crystal, space group, functional, result
BaGeP2, I-42d, r2SCAN+rVV10, average phonon frequency of the Ba atoms 80 cm-1; average phonon frequency of the Ge atoms 183 cm-1; average phonon frequency of the P atoms 247 cm-1
silver sesquioxide, "Fdd2, #43", DFT (r2SCAN), average phonon frequency of the Ag atoms 194 cm-1; average phonon frequency of the O atoms 435 cm-1
AlH3, Fd-3m, DFT (r2SCAN), average phonon frequency of the Al atoms 304 cm-1; average phonon frequency of the H atoms 1143 cm-1
AlBO4Sn, "Pnma, #62", DFT (r2SCAN), average phonon frequency of the Al atoms 420 cm-1; average phonon frequency of the Sn atoms 137 cm-1; average phonon frequency of the B atoms 903 cm-1; average phonon frequency of the O atoms 527 cm-1
CrGa2NiO6, "C2/c, #15", r2SCAN+U, average phonon frequency of the Ni atoms 233 cm-1; average phonon frequency of the Ga atoms 247 cm-1; average phonon frequency of the Cr atoms 327 cm-1; average phonon frequency of the O atoms 472 cm-1
BeMgO2, "Pna21, #33", DFT (r2SCAN), average phonon frequency of the Mg atoms 363 cm-1; average phonon frequency of the Be atoms 648 cm-1; average phonon frequency of the O atoms 497 cm-1
CaFeOSe, "Pnma, #62", DFT (r2SCAN), average phonon frequency of the Ca atoms 189 cm-1; average phonon frequency of the Fe atoms 183 cm-1; average phonon frequency of the O atoms 410 cm-1; average phonon frequency of the Se atoms 133 cm-1
MgS2O7, P-1, DFT (r2SCAN), average phonon frequency of the Mg atoms 312 cm-1; average phonon frequency of the S atoms 686 cm-1; average phonon frequency of the O atoms 531 cm-1
BaSb2Zn2, "Pnma, #62", r2SCAN+rVV10, centroid of the phonon DOS 111 cm-1; Debye temperature from the first moment of the phonon density of states 212 K; largest frequency gap in the phonon band structure 0 cm-1; vibrational energy at 0 K 20.6 meV per atom; constant-volume specific heat capacity at 298 K 0.237 J g⁻¹ K⁻¹
MgRb6S4, "P63mc, #186", r2SCAN+rVV10, average phonon frequency of the Rb atoms 76 cm-1; average phonon frequency of the Mg atoms 254 cm-1; average phonon frequency of the S atoms 175 cm-1
Co2O5P, "I41/amd, #141", r2SCAN+U, centroid of the phonon DOS 433 cm-1; Debye temperature from the first moment of the phonon density of states 831 K; largest frequency gap in the phonon band structure 342 cm-1; vibrational energy at 0 K 80.6 meV per atom; constant-volume specific heat capacity at 298 K 0.613 J g⁻¹ K⁻¹
Ag5Mg3F12, P-62m, DFT (r2SCAN), centroid of the phonon DOS 224 cm-1; Debye temperature from the first moment of the phonon density of states 429 K; largest frequency gap in the phonon band structure 0 cm-1; vibrational energy at 0 K 41.6 meV per atom; constant-volume specific heat capacity at 298 K 0.527 J g⁻¹ K⁻¹
1T-HfS2, P-3m1, r2SCAN+rVV10, average phonon frequency of the Hf atoms 112 cm-1; average phonon frequency of the S atoms 265 cm-1
Ba3MnO6Sb2, "P-3m1, #164", r2SCAN+U, average phonon frequency of the Ba atoms 96 cm-1; average phonon frequency of the Mn atoms 190 cm-1; average phonon frequency of the Sb atoms 152 cm-1; average phonon frequency of the O atoms 317 cm-1
Ag2Se4SnSr, "I222, #23", r2SCAN+rVV10, average phonon frequency of the Ag atoms 77 cm-1; average phonon frequency of the Sr atoms 79 cm-1; average phonon frequency of the Sn atoms 145 cm-1; average phonon frequency of the Se atoms 130 cm-1
In4Sb2S9, P-3c1, DFT (r2SCAN), average phonon frequency of the In atoms 107 cm-1; average phonon frequency of the Sb atoms 99 cm-1; average phonon frequency of the S atoms 209 cm-1
Au2KO4, "I41/a, #88", DFT (r2SCAN), average phonon frequency of the K atoms 127 cm-1; average phonon frequency of the Au atoms 154 cm-1; average phonon frequency of the O atoms 439 cm-1
B3Ba3InO9, "R-3, #148", DFT (r2SCAN), average phonon frequency of the Ba atoms 107 cm-1; average phonon frequency of the In atoms 170 cm-1; average phonon frequency of the B atoms 886 cm-1; average phonon frequency of the O atoms 454 cm-1
La3O3S, "R-3, #148", DFT (r2SCAN), average phonon frequency of the La atoms 133 cm-1; average phonon frequency of the O atoms 333 cm-1; average phonon frequency of the S atoms 212 cm-1
Mg4N4Zr, "P-1, #2", DFT (r2SCAN), average phonon frequency of the Mg atoms 308 cm-1; average phonon frequency of the Zr atoms 241 cm-1; average phonon frequency of the N atoms 479 cm-1
Au2S4Sr, "I41/a, #88", DFT (r2SCAN), average phonon frequency of the Sr atoms 111 cm-1; average phonon frequency of the Au atoms 115 cm-1; average phonon frequency of the S atoms 262 cm-1
scheelite-type potassium tetraoxotechnetate(VII), -, DFT (r2SCAN), average phonon frequency of the K atoms 121 cm-1; average phonon frequency of the Tc atoms 290 cm-1; average phonon frequency of the O atoms 431 cm-1
ErTe2Tl, "R-3m, #166", r2SCAN+rVV10, average phonon frequency of the Tl atoms 44 cm-1; average phonon frequency of the Er atoms 92 cm-1; average phonon frequency of the Te atoms 97 cm-1
HfZrO4, I41md, DFT (r2SCAN), average phonon frequency of the Hf atoms 147 cm-1; average phonon frequency of the Zr atoms 215 cm-1; average phonon frequency of the O atoms 453 cm-1
CrAu4, I4/m, DFT (r2SCAN), average phonon frequency of the Cr atoms 165 cm-1; average phonon frequency of the Au atoms 89 cm-1
BaCoMnO5Y, "Cm, #8", r2SCAN+U, average phonon frequency of the Ba atoms 98 cm-1; average phonon frequency of the Y atoms 164 cm-1; average phonon frequency of the Co atoms 225 cm-1; average phonon frequency of the Mn atoms 267 cm-1; average phonon frequency of the O atoms 346 cm-1
CuF4Sr, "I4/mcm, #140", DFT (r2SCAN), average phonon frequency of the Sr atoms 150 cm-1; average phonon frequency of the Cu atoms 216 cm-1; average phonon frequency of the F atoms 278 cm-1
RuTeSe, P213, DFT (r2SCAN), average phonon frequency of the Ru atoms 196 cm-1; average phonon frequency of the Te atoms 162 cm-1; average phonon frequency of the Se atoms 190 cm-1
Li9NS3, "Pm-3m, #221", DFT (r2SCAN), average phonon frequency of the Li atoms 362 cm-1; average phonon frequency of the N atoms 408 cm-1; average phonon frequency of the S atoms 211 cm-1